| Crystal | System | Theory | Remark | Result |
|---|---|---|---|---|
| OH-terminated amorphous Ta2O5 (4.7 OH nm⁻²) | reaction O-H* + SiMe2(NMe2)2 → O-SiMe2(NMe2)* + HNMe2 (SiMe2(NMe2)2 = bis(dimethylamino)dimethylsilane), A = 1.27 nm², P = 10 Pa | transition-state theory on optB88-vdW//r²SCAN+rVV10 | not checked against measurements; one patch of a glass that a learned potential made; the slab has a lower form; with estimated vibrations | kB T² d ln k_des/dT for the gaseous product at 250 °C 0.68 eV; log10[k_des(product) (s⁻¹)] at 250 °C 8.5 |
| amorphous Si3N4, surface groups: 4.3 NH2/nm² + 4.3 NH/nm² | reaction NH2* + CF3C2H4SH → C3H4F3S* + NH3, A = 1.16 nm², P = 10 Pa | transition-state theory on HSE06-D3(BJ)//r²SCAN+rVV10 | not checked against measurements; its edge-sharing tetrahedra may be unusually reactive; one patch of a glass that a learned potential made; the slab has a lower form | kB T² d ln k_des/dT for the gaseous product at 250 °C 0.44 eV; log10[k_des(product) (s⁻¹)] at 250 °C 10.6 |
| amorphous Al2O3 with 7.2 OH per nm² | reaction C10H23OSi* + H* → C10H24OSi at a full inhibitor layer of (dimethylamino)dimethyl(octyl)silane (bound by SiMe2(nOct)(NMe2) + H* → SiC10H23* + C2H7N; 2.7 per nm²), 1.11 nm² cell | transition-state theory on ωB97M-V//r²SCAN+rVV10 | r2SCAN+rVV10 missed its lab check on layers' densities and losses; one patch of a glass that a learned potential made; the slab has a lower form | kB T² d ln k_des/dT for the gaseous product at 250 °C 1.80 eV; log10[k_des(product) (s⁻¹)] at 250 °C 3.4 |
| methylated a-SiO2 representing SiOCH, with surface densities of 2.8 nm⁻² for Si-CH3 and 1.4 nm⁻² for OH | reaction O-H* + Ru(EtCp)(NC4H4) → O-Ru(EtCp)* + pyrrole (Ru(EtCp)(NC4H4) = (ethylcyclopentadienyl)(pyrrolyl)ruthenium) at a full inhibitor layer of (dimethylamino)trimethylsilane (bound by SiMe3(NMe2) + H* → SiC3H9* + C2H7N; 0.7 per nm²), A = 1.45 nm², P = 10 Pa | transition-state theory on rev-vdW-DF2//r²SCAN+rVV10 | not checked against measurements; one patch of a glass that a learned potential made; the slab may have a lower form; with estimated vibrations | kB T² d ln k_des/dT for the gaseous product at 250 °C 0.89 eV; log10[k_des(product) (s⁻¹)] at 250 °C 8.9 |
| a-MoO3 surface (4.1 OH nm⁻²) representing the native oxide of molybdenum | reaction Ru(tmm)(CO)3 → Ru(tmm)(CO)2* + CO (Ru(tmm)(CO)3 = tricarbonyl(trimethylenemethane)ruthenium) at a full inhibitor layer of acetic acid (bound by AcOH + OH* → C2H3O2* + H2O; 4.1 per nm²), A = 1.46 nm², P = 10 Pa | transition-state theory on HSE06-D3(BJ)//r²SCAN+rVV10 | not checked against measurements; a structure isn't fully relaxed; one patch of a glass that a learned potential made; the reference layer relaxed to a lower form; with estimated vibrations | kB T² d ln k_des/dT for the gaseous product at 250 °C 0.20 eV; log10[k_des(product) (s⁻¹)] at 250 °C 12.0 |
| OH-terminated amorphous HfO2 (6.7 OH nm⁻²) | reaction O-H* + Hf(MeCp)2Me(OMe) → O-Hf(MeCp)2Me* + MeOH (Hf(MeCp)2Me(OMe) = methoxo(methyl)bis(methylcyclopentadienyl)hafnium) at a full inhibitor layer of bis(dimethylamino)dimethylsilane (bound by SiMe2(NMe2)2 + H* → SiC4H12N* + C2H7N; 1.7 per nm²), A = 1.19 nm², P = 10 Pa | transition-state theory on ωB97M-V//r²SCAN+rVV10 | not checked against measurements; a product has no bond to the surface, and might desorb; a surface atom is drawn up, over an unknown barrier; one patch of a glass that a learned potential made; with estimated vibrations | kB T² d ln k_des/dT for the gaseous product at 250 °C 0.98 eV; log10[k_des(product) (s⁻¹)] at 250 °C 6.3 |
| O-terminated TiN(111) with 1 ML O on the sites of the next N layer and H on 1/3 of the O atoms | reaction O-H* + HfCp2Cl2 → O-Hf(C5H5)2Cl* + HCl (HfCp2Cl2 = dichlorobis(cyclopentadienyl)hafnium), A = 0.93 nm², P = 10 Pa | transition-state theory on r²SCAN+rVV10 | not checked against measurements | kB T² d ln k_des/dT for the gaseous product at 250 °C 0.38 eV; log₁₀ of the Arrhenius prefactor for desorption of the gaseous reaction product, in s⁻¹, at 250 °C 15.1; log10[k_des(product) (s⁻¹)] at 250 °C 11.4 |
| OH-terminated amorphous TiO2 (4.1 OH nm⁻²) | reaction O-H* + HfCl4 → O-HfCl3* + HCl, A = 1.46 nm², P = 10 Pa | transition-state theory on HSE06-D3(BJ)//r²SCAN+rVV10 | not checked against measurements; one patch of a glass that a learned potential made; with estimated vibrations | kB T² d ln k_des/dT for the gaseous product at 250 °C 0.48 eV; log10[k_des(product) (s⁻¹)] at 250 °C 11.2 |
| a-WO3 with 4.1 OH/nm² (W native oxide model) | reaction O-H* + Mo(NtBu)2(NMe2)2 → O-Mo(NtBu)2(NMe2)* + HNMe2 (Mo(NtBu)2(NMe2)2 = bis(tert-butylimido)bis(dimethylamido)molybdenum), A = 1.46 nm², P = 10 Pa | transition-state theory on HSE06-D3(BJ)//r²SCAN+rVV10 | not checked against measurements; a structure isn't fully relaxed; an upper limit; one patch of a glass that a learned potential made; other bonds change too; the product isn't quite the equation's | kB T² d ln k_des/dT for the gaseous product at 250 °C 1.17 eV; log10[k_des(product) (s⁻¹)] at 250 °C 8.6 |
| Cu(100), with half a layer of Cl in fourfold hollows (c(2×2)) | reaction Cl* + H2 → H* + HCl, A = 1.01 nm², P = 10 Pa | transition-state theory on r²SCAN+rVV10 | not checked against measurements | kB T² d ln k_des/dT for the gaseous product at 250 °C 0.10 eV; log₁₀ of the Arrhenius prefactor for desorption of the gaseous reaction product, in s⁻¹, at 250 °C 12.8; log10[k_des(product) (s⁻¹)] at 250 °C 11.9 |
| hydroxylated m-ZrO2(-111) slab carrying 4.5 bridging OH per nm² | reaction C2H3O2* + H2 → AcOH + H* at a full inhibitor layer of acetic acid (bound by AcOH + OH* → C2H3O2* + H2O; 4.5 per nm²), A = 1.33 nm², P = 10 Pa | transition-state theory on ωB97M-V//r²SCAN+rVV10 | r2SCAN+rVV10 missed its lab check on layers' densities and losses; with estimated vibrations | kB T² d ln k_des/dT for the gaseous product at 250 °C 1.30 eV; log10[k_des(product) (s⁻¹)] at 250 °C 5.2 |
| 4H-SiC(0001), with one OH on each top Si atom | reaction OH* + aniline → NHPh* + H2O, 0.98 nm² cell, gas at 10 Pa | transition-state theory on optB88-vdW//r²SCAN+rVV10 | not checked against measurements; on the hexagonally stacked one of this polytype's two terraces; with estimated vibrations | kB T² d ln k_des/dT for the gaseous product at 250 °C 0.48 eV; log10[k_des(product) (s⁻¹)] at 250 °C 11.9 |